Calculated properties

Within DFT-r2SCAN, Al1 Mg3 Sb3 [Pnma] is found to have a mean Bader atomic volume of magnesium of 7.4 Å3, a mean Bader atomic volume of aluminum of 10.2 Å3 and a mean Bader atomic volume of antimony of 47.5 Å3. ordered Mg0.5Zn0.5Pt3 [P4/mmm] was studied in DFT-r2SCAN, where its electron occupation of the 5d subshell per platinum atom equals 9.1, its DOS-weighted average of E − EF over occupied Pt 5d states equals -3.34 eV, its electron occupation of the 3d subshell per zinc atom equals 10 and its DOS-weighted average of E − EF over occupied Zn 3d states equals -7.15 eV. Sc1 Si2 [Cmcm] was studied in DFT-r2SCAN, where its free-carrier plasma energy without interband screening equals 5.49 eV, its minimum unscreened ħω_p over polarizations equals 4.29 eV, its lowest plasmon excitation energy equals 17.12 eV, its Q_LSP (−ε′/ε″) at 633 nm equals 0.04, its solar-weighted absorptance of an optically thick sample equals 41 % and its visible light transmission (VLT) through a 10 nm film equals 25 %. Within DFT-r2SCAN, In5 Pd4 Rh1 [P4/mmm] is found to have a real relative permittivity (n² − k²) at 633 nm of -4.0 and an imaginary part of the dielectric function at 633 nm of 6.4. The Mössbauer hyperfine parameters of 121Sb in As2 Bi1 Sb3 Sc6 [C2/m] was studied in DFT-r2SCAN, where its mean IS (vs. InSb) equals 1.22 mm/s. Within DFT-r2SCAN, RbK2NpF6 [P21/c] is found to have a μ0M of 0.22 T. Within r2SCAN+U, Eu2 In1 Pt2 [C2/c] is found to have a mean Eu spin magnetic moment including the spin polarization it induces of 7.11 μ_B. Within DFT-r2SCAN, Ge2 Pd7 Y1 [I4/mmm] is found to have an electron occupation of the 4d subshell per yttrium atom of 2.0, a DOS-weighted average of E − EF over occupied Y 4d states of -2.95 eV, an electron occupation of the 4d subshell per palladium atom of 9.3, a DOS-weighted average of E − EF over occupied Pd 4d states of -3.22 eV, an electron occupation of the 4s subshell per germanium atom of 1.4 and a DOS-weighted average of E − EF over occupied Ge 4s states of -9.46 eV. N1 O2 Ti6 [Pnnm] was studied in DFT-r2SCAN, where its bulk elastic modulus equals 199 GPa. Within DFT-r2SCAN, Co6 Hf5 Zr1 [Immm] is found to have an electron occupation of the 5d subshell per hafnium atom of 3.2, a DOS-weighted average of E − EF over occupied Hf 5d states of -2.61 eV, an electron occupation of the 4d subshell per zirconium atom of 3.2, a DOS-weighted average of E − EF over occupied Zr 4d states of -2.55 eV, an electron occupation of the 3d subshell per cobalt atom of 7.7 and a DOS-weighted average of E − EF over occupied Co 3d states of -2.51 eV. Within r2SCAN+rVV10, K2MnSnTe4 [I-42m] is found to have a net magnetic moment μ of 0.00 Bohr magnetons per atom. Within DFT-r2SCAN, Ce4 Ge6 Mg5 [Cmc21] is found to have a net magnetic moment μ of 0.00 Bohr magnetons per atom. Within DFT-r2SCAN, Ag1 Ca2 Cu2 [C2/c] is found to have a free-carrier plasma energy without interband screening of 3.92 eV, a minimum unscreened ħω_p over polarizations of 3.71 eV, a lowest plasmon excitation energy of 8.65 eV, a Q_LSP (−ε′/ε″) at 633 nm of 1.1, a solar-weighted absorptance of an optically thick sample of 28 % and a visible light transmission (VLT) through a 10 nm film of 44 %. Within DFT-r2SCAN, Ba3 In1 Pt1 [C2/m] is found to have an electron occupation of the 5p subshell per barium atom of 6.0, a DOS-weighted average of E − EF over occupied Ba 5p states of -14.19 eV, an electron occupation of the 5d subshell per platinum atom of 9.5, a DOS-weighted average of E − EF over occupied Pt 5d states of -2.90 eV, an electron occupation of the 5s subshell per indium atom of 1.7 and a DOS-weighted average of E − EF over occupied In 5s states of -4.93 eV. Within r2SCAN+rVV10, BiAuTe [P3m1] is found to have an Im ε_inter at ħω = 3 eV of 7.4 and an Im ε_inter at ħω = 5 eV of 3.1. Zr2TiPtN [P4/mmm] was studied in DFT-r2SCAN, where its site-resolved magnetic moment (Zr) equals 0.04 μ_B and its site-resolved magnetic moment (Ti) equals 0.35 μ_B. Within r2SCAN+rVV10, C23H14O [P-1] is found to have a mean atomic volume of 9.3 Å³ per atom. Mg2Ir5GaSi2 [P4/mbm] was studied in DFT-r2SCAN, where its mean Bader atomic volume of magnesium equals 5.4 Å3, its mean Bader atomic volume of iridium equals 22.0 Å3, its mean Bader atomic volume of gallium equals 11.3 Å3 and its mean Bader atomic volume of silicon equals 7.8 Å3. ZnScInSe3 [P21/m] was studied in DFT-HSE06, where its calculated Eg equals 1.41 eV. Mn1 N3 Zn2 [Cmc21] was studied in DFT-r2SCAN, where its electric field gradient Vzz at Zn equals 1.72 ×10²¹ V/m², its asymmetry parameter η of the Zn EFG tensor equals 0.51, its size of the Zn NMR quadrupolar coupling CQ equals 5.08 MHz, its highest pure quadrupole resonance frequency of zinc equals 1.46 MHz, its electric field gradient Vzz at Mn equals 2.62 ×10²¹ V/m² and its asymmetry parameter η of the Mn EFG tensor equals 0.18. Ti3Co2Pt [P4/mmm] was studied in DFT-r2SCAN, where its mean ε2 over 800–2500 nm (interband only, no Drude term) equals 28. Cs1 O3 Ti1 Tl1 [Cmcm] was studied in r2SCAN shifted to the HSE06 gap, where its refractive index na at 589 nm equals 2.07, its refractive index at 589 nm for light polarized along b equals 2.07 and its index of refraction for c-polarized light (589 nm) equals 2.04. Within DFT-r2SCAN, Ce1 La2 Pt3 Sn3 [Amm2] is found to have a net magnetic moment μ of 0.12 Bohr magnetons per atom. Al1 Sb1 V6 [Pm-3] was studied in DFT-r2SCAN, where its NN V–V separation equals 2.29 angstrom, its V–Al nearest-neighbor distance equals 2.68 angstrom and its V–Sb nearest-neighbor distance equals 2.74 angstrom.